Calculated properties

r²SCAN+rVV10 with HSE06 band edges run on I4₁/amd YSi₂ (001) contact to F4̄3m ZnS (110) (remark: this method failed a lab check: a barrier's change between two metals on one substrate) finished: Schottky barrier height for electrons = 1.61 eV, Schottky barrier height for holes = 1.79 eV